{"compound": "Hf2TiSiC4(11-20) surface", "space_group": "P3m1, #156", "system": "t_film = 6.8 Å", "method": "HISS", "conduction band minimum below the vacuum level [eV]": 2.38}
{"compound": "K2Ag2GeSe4", "space_group": "Fddd", "system": "(010) surface, 13.7 Å film", "method": "PBEsol", "conduction band minimum below the vacuum level [eV]": 3.86}
{"compound": "InGaAs2", "space_group": "P-4m2", "system": "(100) surface, 14.5 Å film", "method": "r²SCAN+D3(BJ)-ATM", "conduction band minimum below the vacuum level [eV]": 4.13}
{"compound": "Cd4HgS3Te2", "space_group": "Cm", "system": "(010) surface, 8.6 Å film", "method": "r²SCAN+D4", "conduction band minimum below the vacuum level [eV]": 4.03}
{"compound": "LiCaGaN2(010) surface", "space_group": "P21/c, #14", "system": "t_film = 13.8 Å", "method": "r²SCAN", "conduction band minimum below the vacuum level [eV]": 1.82}
{"compound": "Fr2TlAlF6", "space_group": "Fm-3m", "system": "(110) surface, 12.9 Å film", "method": "r²SCAN", "conduction band minimum below the vacuum level [eV]": 1.71}
{"compound": "Ga3NP2", "space_group": "Imm2", "system": "(010) surface, 5.5 Å film", "method": "HSE06", "conduction band minimum below the vacuum level [eV]": 4.67}
{"compound": "Li2NiO2", "system": "(0001)-cut slab, thickness: approx. 10 Å", "method": "AM05", "conduction band minimum below the vacuum level [eV]": 1.10}
{"compound": "Si2GeSn(100) surface", "space_group": "Ama2, #40", "system": "10.0-Å-thick slab passivated with hydrogen", "method": "sX-LDA", "conduction band minimum below the vacuum level [eV]": 3.77}
{"compound": "Cu2CrSe4", "space_group": "P-42m, #111", "system": "two-dimensional structure, number of layers: 1", "method": "r²SCAN+rVV10", "conduction band minimum below the vacuum level [eV]": 4.87}
{"compound": "Y4SnTe4(010) surface", "space_group": "C2/m, #12", "system": "t_film = 8.6 Å", "method": "HSE06", "conduction band minimum below the vacuum level [eV]": 3.68}
{"compound": "SiSn(001) surface", "space_group": "P4322, #95", "system": "7.4-Å-thick slab passivated with hydrogen", "method": "MS-B86bl", "conduction band minimum below the vacuum level [eV]": 3.43}
{"compound": "Cs2CuAuI6", "space_group": "I4/mmm", "system": "(100) surface, 16.1 Å film", "method": "HISS", "conduction band minimum below the vacuum level [eV]": 4.88}
{"compound": "MoTe2", "system": "Al_{Mo} center in a sheet, on 1 of 12 sublattice sites", "method": "N12-SX", "remark": "doubtful", "conduction band minimum below the vacuum level [eV]": 4.36}
{"compound": "KInTe2(100) surface", "space_group": "I4/mcm, #140", "system": "t_film = 12.8 Å", "method": "PBEsol+D3", "conduction band minimum below the vacuum level [eV]": 3.93}
{"compound": "ZnSnPSb(010) surface", "space_group": "Cc, #9", "system": "t_film = 4.2 Å", "method": "vdW-DF-C09", "conduction band minimum below the vacuum level [eV]": 4.18}
{"compound": "InGa3AlP5", "space_group": "Cm", "system": "(010) surface, 5.9 Å film", "method": "HSE12", "conduction band minimum below the vacuum level [eV]": 4.63}
{"compound": "double perovskite La2FeCoO6(11-20) surface", "space_group": "R-3, #148", "system": "t_film = 10.9 Å", "method": "HSE06", "conduction band minimum below the vacuum level [eV]": 3.76}
{"compound": "Fr2KYBr6", "space_group": "Fm-3m", "system": "(110) surface, 12.4 Å film", "method": "PBEsol", "conduction band minimum below the vacuum level [eV]": 2.38}
{"compound": "M-GdNbO4(010) surface", "system": "t_film = 11.0 Å", "method": "r²SCAN", "conduction band minimum below the vacuum level [eV]": 3.38}
{"compound": "MgSnBi2(110) surface", "space_group": "I-42d, #122", "system": "t_film = 14.2 Å", "method": "mBEEF", "conduction band minimum below the vacuum level [eV]": 4.41}
{"compound": "Rb2AuCuTe2", "system": "(100)-cut slab, thickness: approx. 8 Å, indexing: ordered cell, substitution: K for outermost Rb", "method": "PBEsol", "conduction band minimum below the vacuum level [eV]": 2.47}
{"compound": "AgCd2GaS4", "space_group": "I-42m", "system": "(100) surface, 5.7 Å film", "method": "r²SCAN", "conduction band minimum below the vacuum level [eV]": 4.47}
{"compound": "InAlBSb3", "space_group": "Imm2", "system": "(010) surface, 4.2 Å film", "method": "r²SCAN", "conduction band minimum below the vacuum level [eV]": 3.89}